First-principles data

Q: What does DFT (PBEsol) give for MoAlO4 (Cmmm)?
A: The Debye characteristic temperature from elastic data is 794.4 K.

Q: What does SevenNet-0+D3(BJ) (machine-learned potential) give for Sc4AlIn3O12 (P-1)?
A: The Debye characteristic temperature from elastic data is 524.5 K.